DFT results

Al1 S2 Sc4 Se1 (space group P2/m, #10) | r2SCAN+SOC | N(E) within ~0.4 eV of EF: 0.406 states/eV per atom
intermetallic SrMg₆Sn₂ (space group P4/mmm, #123), neutral Mg vacancy (site 3 of 3), supercell of 36 atoms | DFT (PBEsol) | N(E) within ~0.4 eV of EF: 0.364 states/eV per atom
CaFeB (space group P4/nmm) | SCAN+rVV10 | N(E) within ~0.4 eV of EF: 0.549 states/eV per atom | spin polarization P close to the Fermi level: -41.98 % | largest single-site spin moment (m_max): 1.178 μB
intermetallic Ca₃Mg₂Au₃ (space group P3̄1m, #162), neutral Ca vacancy, supercell of 48 atoms | DFT (LDA) | N(E) within ~0.4 eV of EF: 0.526 states/eV per atom
SnGe3 (space group R3m), neutral Sn interstitial, 32-atom cell | DFT (LDA) | N(E) within ~0.4 eV of EF: 0.171 states/eV per atom
strontium zirconium iron oxide Sr₃ZrFe₂O₉ (space group P3̄m1, #164), Mn atom occupying a Fe lattice site, substituted fraction x = 1/6 | DFT (r2SCAN) | N(E) within ~0.4 eV of EF: 0.066 states/eV per atom | spin polarization P close to the Fermi level: 70.59 % | total magnetic moment per cell: 23 μB | largest single-site spin moment (m_max): 3.619 μB
intermetallic PdAu₂Ag₅ (space group Pbam, #55), neutral Pd-on-Au antisite defect, supercell of 32 atoms | WC | N(E) within ~0.4 eV of EF: 0.287 states/eV per atom
intermetallic FeMn₂Co₃Pt₄ (space group Amm2, #38) | DFT (PBEsol) | N(E) within ~0.4 eV of EF: 1.018 states/eV per atom | spin polarization P close to the Fermi level: -7.56 % | largest single-site spin moment (m_max): 3.552 μB
In2 P1 Sb1 (space group P3m1, #156) | vdW-DF3-opt1 | N(E) within ~0.4 eV of EF: 0.081 states/eV per atom
Ba2Pt6GaGe (space group R-3m), neutral Ba vacancy, 30-atom cell | DFT (r2SCAN) | N(E) within ~0.4 eV of EF: 0.337 states/eV per atom
As1 Cu3 S4 (space group P4̄3m, #215), Pd atom occupying an As lattice site, substituted fraction x = 1/4 | r2SCAN+rVV10+SOC | N(E) within ~0.4 eV of EF: 0.434 states/eV per atom
tin silicide SnSi₃ (space group Pm, #6), neutral Si vacancy (site 2 of 9), supercell of 24 atoms | DFT (LDA) | N(E) within ~0.4 eV of EF: 0.195 states/eV per atom
In4Au3SnBi (space group P3m1) | hybrid DFT (HSE06) | N(E) within ~0.4 eV of EF: 0.313 states/eV per atom
titanium niobium carbide TiNbC (space group R3m, #160), neutral Ti self-interstitial, supercell of 24 atoms | revTPSS | N(E) within ~0.4 eV of EF: 0.619 states/eV per atom
intermetallic TaW₂Mo₃ (space group P4/mmm, #123), neutral W vacancy, supercell of 24 atoms | DFT (r2SCAN) | N(E) within ~0.4 eV of EF: 0.641 states/eV per atom
TiWMn4 (space group F-43m), Zr substituting for Ti, 1 in 4 | AM05 | N(E) within ~0.4 eV of EF: 1.471 states/eV per atom
titanium zinc nitride Ti₂ZnN (space group P6₃/mmc, #194), S atom occupying a N lattice site, substituted fraction x = 1/8 | DFT (r2SCAN) | N(E) within ~0.4 eV of EF: 0.523 states/eV per atom
Y3IrPd2Al3 (space group P31m), neutral Y-on-Al antisite, 27-atom cell | optB86b-vdW | N(E) within ~0.4 eV of EF: 0.702 states/eV per atom
intermetallic Cu₃Sn (space group I4/mmm, #139), Au atom occupying a Cu lattice site (site 2 of 2), substituted fraction x = 1/24 | hybrid DFT (HSE06) | N(E) within ~0.4 eV of EF: 0.216 states/eV per atom
intermetallic NbAu₂ (space group Cmcm, #63), Pt atom occupying an Au lattice site, substituted fraction x = 1/24 | hybrid DFT (HSE06) | N(E) within ~0.4 eV of EF: 0.371 states/eV per atom
zirconium titanium nitride Zr₅TiN₆ (space group C2/m, #12), neutral Zr vacancy (site 2 of 3), supercell of 36 atoms | r2SCAN+SOC | N(E) within ~0.4 eV of EF: 0.322 states/eV per atom
silver copper titanium sulfide AgCu₂TiS₄ (space group I4̄2m, #121), Sb atom occupying a S lattice site, substituted fraction x = 1/16 | DFT (PBEsol) | N(E) within ~0.4 eV of EF: 0.516 states/eV per atom
purple plague (AuAl₂) | HSE03 | N(E) within ~0.4 eV of EF: 0.271 states/eV per atom
niobium iridium palladium silicide Nb₂IrPdSi₂ (space group Pmc2₁, #26) | DFT (r2SCAN) | N(E) within ~0.4 eV of EF: 0.465 states/eV per atom
Mg4Ag2Cu (space group R-3m), Al substituting for Mg (11-fold site), 1 in 16 | hybrid DFT (HSE06) | N(E) within ~0.4 eV of EF: 0.283 states/eV per atom
Mo (space group Im-3m) | hybrid DFT (HSE06) | N(E) within ~0.4 eV of EF: 0.492 states/eV per atom
spinel Mg₂VO₄, Cr atom occupying a vanadium lattice site, substituted fraction x = 1/4 | DFT (r2SCAN) (remark: doubtful: this method may have relaxed the cell to another structure than the given one) | N(E) within ~0.4 eV of EF: 0.196 states/eV per atom
MgHfPt14 (space group P4/mmm), neutral Pt vacancy (site 4 of 5), 32-atom cell | r2SCAN+SOC | N(E) within ~0.4 eV of EF: 0.926 states/eV per atom
TaSe₂ (tantalum diselenide) (space group R3̄m, #166) | r2SCAN+D3(BJ) | N(E) within ~0.4 eV of EF: 0.466 states/eV per atom | Hill shear modulus: 24.31 GPa | modulus of elasticity (Hill average): 61.07 GPa | C11: 137.6 GPa | C12: 27.25 GPa | C13: 10.62 GPa
potassium tantalum lead oxide K₃Ta₂PbO₉ (space group P3̄m1, #164) | mBEEF | N(E) within ~0.4 eV of EF: 0.477 states/eV per atom
calcium gold indium germanide Ca₃AuIn₃Ge₂ (space group P31m, #157) | AM05 | N(E) within ~0.4 eV of EF: 0.238 states/eV per atom
intermetallic La₂CoZnBi (space group P4/mmm, #123), neutral Zn-on-Bi antisite defect, supercell of 30 atoms | hybrid DFT (HSE06) | N(E) within ~0.4 eV of EF: 0.361 states/eV per atom